Computed values

Ir_Pd in free-standing monolayer penta-PdSe2 by r2SCAN+rVV10 (remark: a lower bound, as the guest's own compounds aren't counted; not checked against measurements) => formation energy when neutral (Se-rich, with Ir from fcc Ir) 0.93 eV, formation energy when neutral (Pd-rich, with Ir from fcc Ir) 1.44 eV
an adatom of Ta on free-standing monolayer 2H-WSe2 by rev-vdW-DF2 (remark: the same atoms are lower as another defect; not checked against measurements) => formation energy when neutral (from bcc Ta) 5.40 eV
vanadium on Mo's site beside O on S's site in free-standing monolayer 2H-MoS2 by HSE06 (remark: a hybrid suits the metal reservoir poorly; not checked against measurements) => formation energy when neutral (from bcc V, O2 gas, bcc Mo and α-S) -0.96 eV
Mo_W-V_S defect pair in a free-standing 2H-WS2 monolayer by HSE06 (remark: not checked against measurements) => formation energy when neutral (from bcc Mo, bcc W and α-S) 2.86 eV
Re on Hf's site beside a vacancy of S in free-standing monolayer 1T-HfS2 by rev-vdW-DF2 (remark: not checked against measurements) => formation energy when neutral (from hcp Re, hcp Hf and α-S) 7.22 eV
Te on Se's site in free-standing monolayer GaSe by HSE06 (remark: a lower bound, as the guest's own compounds aren't counted; not checked against measurements) => formation energy when neutral (Ga-rich, with Te from solid Te) -0.84 eV, formation energy when neutral (Se-rich, with Te from solid Te) 0.58 eV
Si on Se's site in free-standing monolayer 2H-MoSe2 by HSE06 (remark: a lower bound, as the guest's own compounds aren't counted; not checked against measurements) => formation energy when neutral (Mo-rich, with Si from diamond-structure Si) 1.73 eV, formation energy when neutral (Se-rich, with Si from diamond-structure Si) 2.88 eV
Ga_In defect in a free-standing InSe monolayer by rev-vdW-DF2 (remark: not checked against measurements) => formation energy when neutral (from solid Ga and solid In) -0.09 eV
Sn-substitutional S in freestanding ML 1T-SnS2 by rev-vdW-DF2 (remark: not checked against measurements) => formation energy when neutral (from α-S and α-Sn) 2.75 eV, formation energy when neutral (Sn-rich) 3.31 eV, formation energy when neutral (S-rich) 1.65 eV
neighbouring Al_B + V_N pair in unsupported monolayer h-BN by r2SCAN+rVV10 (remark: not checked against measurements) => formation energy when neutral (from fcc Al, α-B and N2 gas) 7.50 eV
P on Sb's site in free-standing monolayer antimonene (buckled honeycomb) by HSE06 (remark: not checked against measurements) => formation energy when neutral (from black P and solid Sb) 0.25 eV, formation energy when neutral (with Sb from the monolayer itself and the rest from the elements) 0.31 eV
P substituting for Mo in free-standing monolayer 2H-MoTe2 by rev-vdW-DF2 (remark: not checked against measurements) => formation energy when neutral (from black P and bcc Mo) 2.94 eV
Pt-substitutional Cr in freestanding ML 1T-PtSe2 by r2SCAN+rVV10 (remark: a lower bound, as the guest's own compounds aren't counted; not checked against measurements) => formation energy when neutral (Pt-rich, with Cr from bcc Cr) -0.16 eV, formation energy when neutral (Se-rich, with Cr from bcc Cr) -1.22 eV
Ta on Hf's site in free-standing monolayer 1T-HfSe2 by r2SCAN+rVV10 (remark: not checked against measurements) => formation energy when neutral (from bcc Ta and hcp Hf) 2.40 eV
Se-substitutional Cl in freestanding ML 1T-ZrSe2 by HSE06 (remark: depends on the cell's size; a lower bound, as the guest's own compounds aren't counted; not checked against measurements) => formation energy when neutral (Zr-rich, with Cl from Cl2 gas) -2.77 eV, formation energy when neutral (Se-rich, with Cl from Cl2 gas) -0.42 eV
O-doped puckered GeSe monolayer, O on the Se sublattice, free-standing by HSE06 (remark: not checked against measurements) => formation energy when neutral (from O2 gas and solid Se) -1.19 eV
Se on Mo's site in free-standing monolayer MoSSe (Janus 2H) by r2SCAN+rVV10 (remark: not checked against measurements) => formation energy when neutral (from solid Se and bcc Mo) 5.90 eV
Bi on O's site in free-standing monolayer BiOCl by rev-vdW-DF2 (remark: the same atoms are lower as another defect; not checked against measurements) => formation energy when neutral (from solid Bi and O2 gas) 7.34 eV
S-substitutional Se in freestanding ML 1T-ZrS2 by rev-vdW-DF2 (remark: a lower bound, as the guest's own compounds aren't counted; not checked against measurements) => formation energy when neutral (Zr-rich, with Se from solid Se) -1.94 eV, formation energy when neutral (S-rich, with Se from solid Se) 0.41 eV
Si on Mo's site in free-standing monolayer MoSi2N4 by rev-vdW-DF2 (remark: not checked against measurements) => formation energy when neutral (from diamond-structure Si and bcc Mo) 4.36 eV
P on S's site in free-standing monolayer GeS (puckered) by rev-vdW-DF2 (remark: not checked against measurements) => formation energy when neutral (from black P and α-S) 1.68 eV
Ru on Pt's site in free-standing monolayer 1T-PtS2 by HSE06 (remark: a hybrid suits the metal reservoir poorly; not checked against measurements) => formation energy when neutral (from hcp Ru and fcc Pt) 0.94 eV